Calculated properties

crystal & symmetry & case & functional & remark & result \\
\hline
Sm3Pd7Ga4 & C2/m & (112) surface & r2SCAN & on (112), next to Pd and Sm & r²SCAN barrier height ΔE‡ for dissociating adsorbed CH₄ 1.38 eV; r2SCAN E_act for surface dissociation of CH₄ (gas-phase initial state) 1.093 eV; CH₄ dissociation TS energy (r2SCAN) 1.09 eV \\
D022 Ni₃Ta & I4/mmm, no. 139 & (112) face & r2SCAN & on (112), C next to Ta, H to Ni and Ta & r²SCAN barrier height ΔE‡ for dissociating adsorbed CH₄ 0.77 eV; r2SCAN E_act for surface dissociation of CH₄ (gas-phase initial state) 0.609 eV; CH₄ dissociation TS energy (r2SCAN) 0.61 eV \\
cubic Nb₃Ni & Pm3̄n, no. 223 & (111) face & r2SCAN & on (111), next to Nb & r²SCAN barrier height ΔE‡ for dissociating adsorbed CH₄ 0.51 eV; r2SCAN E_act for surface dissociation of CH₄ (gas-phase initial state) 0.25 eV; E_ads(dissociated CH₄, adjacent fragments, r2SCAN) -0.85 eV; CH₄ dissociation TS energy (r2SCAN) 0.25 eV \\
tetragonal Cu₄Sn₂Sr & I4/mcm, no. 140 & (100) face & r2SCAN & on (100), C next to Sr, H to Cu and Sr & r²SCAN barrier height ΔE‡ for dissociating adsorbed CH₄ 1.82 eV; r2SCAN E_act for surface dissociation of CH₄ (gas-phase initial state) 1.623 eV; CH₄ dissociation TS energy (r2SCAN) 1.62 eV \\
orthorhombic Ba₂MoN₃ & Cmce, no. 64 & (010) face & r2SCAN & on (010), C next to Ba, H to Ba and N & r²SCAN barrier height ΔE‡ for dissociating adsorbed CH₄ 0.88 eV; r2SCAN E_act for surface dissociation of CH₄ (gas-phase initial state) 0.719 eV; CH₄ dissociation TS energy (r2SCAN) 0.72 eV \\
AlB2-type ScB2 & P6/mmm & (10-11) surface & r2SCAN & on (10−11), C next to Sc, H to B and Sc & r²SCAN barrier height ΔE‡ for dissociating adsorbed CH₄ 0.76 eV; r2SCAN E_act for surface dissociation of CH₄ (gas-phase initial state) 0.607 eV; E_ads(dissociated CH₄, adjacent fragments, r2SCAN) -0.04 eV; CH₄ dissociation TS energy (r2SCAN) 0.61 eV \\
CaTi3N4 & I4/mmm & (100) surface & r2SCAN & on (100), C next to Ti, H to Ca, N and Ti & r²SCAN barrier height ΔE‡ for dissociating adsorbed CH₄ 1.07 eV; r2SCAN E_act for surface dissociation of CH₄ (gas-phase initial state) 0.937 eV; CH₄ dissociation TS energy (r2SCAN) 0.94 eV \\
CsCl-type zirconium cobalt & - & (110) face & r2SCAN & on (110), C next to Zr, H to Co and Zr & r²SCAN barrier height ΔE‡ for dissociating adsorbed CH₄ 0.68 eV; r2SCAN E_act for surface dissociation of CH₄ (gas-phase initial state) 0.528 eV; CH₄ dissociation TS energy (r2SCAN) 0.53 eV \\